Simulation summary

Compound & Symmetry & System & Method & Remark & Result & experimental value \\
\hline
Ta$_{3}$W$_{2}$ & #69 & uniaxial strain ε = -3% along [100] & r2SCAN meta-GGA & - & average DOS within approximately ±0.2 eV of the Fermi level 0.823 states/eV per atom; E$_{strained}$ − E$_{unstrained}$ 12.76 meV per atom; uniaxial stress (+ tensile, − compressive) -7.863 GPa & - \\
TaNb4N5 & Cm & - & rSCAN & - & average DOS within approximately ±0.2 eV of the Fermi level 0.067 states/eV per atom & - \\
Ge2Al2Te5 & P-3m1 & -2.4% biaxial strain in the (0001) plane & rev-vdW-DF2 & doubtful & average DOS within approximately ±0.2 eV of the Fermi level 0.146 states/eV per atom & - \\
PtIrMoW & #25 & - & DFT-LDA & - & average DOS within approximately ±0.2 eV of the Fermi level 0.513 states/eV per atom; mean Fermi velocity ⟨v$_{F}$⟩ 5.331 10⁵ m/s & - \\
B2 AlNi & - & - & LAK & - & average DOS within approximately ±0.2 eV of the Fermi level 0.430 states/eV per atom; mean Fermi velocity ⟨v$_{F}$⟩ 7.071 10⁵ m/s; polycrystalline shear modulus in the Voigt-Reuss-Hill approximation 92.23 GPa; Young's modulus (Voigt–Reuss–Hill average) 236.2 GPa; c$_{11}$ 244.0 GPa; c$_{12}$ 146.9 GPa & shear modulus = 71.5 GPa (B2, 298 K), Young's modulus = 184 GPa (293 K), C11 = 212 GPa (B2, single crystal, 298 K), C12 = 143 GPa (B2, single crystal, 298 K) \\
alpha-Ti & #194 & uniaxial strain ε = +1.5% along [0001] & DFT (PBE) & - & average DOS within approximately ±0.2 eV of the Fermi level 1.119 states/eV per atom; mean Fermi velocity ⟨v$_{F}$⟩ 2.647 10⁵ m/s; E$_{strained}$ − E$_{unstrained}$ 1.764 meV per atom; uniaxial stress (+ tensile, − compressive) 2.210 GPa & - \\
Al$_{4}$Sn & #139 & - & DFT-LDA & doubtful & average DOS within approximately ±0.2 eV of the Fermi level 0.394 states/eV per atom & - \\
NiLaBN & #129 & +0.8% (110) biaxial strain & r2SCAN meta-GGA & - & average DOS within approximately ±0.2 eV of the Fermi level 0.438 states/eV per atom; E$_{strained}$ − E$_{unstrained}$ 1.402 meV per atom; mean in-plane normal stress in the tension-positive convention 2.228 GPa & - \\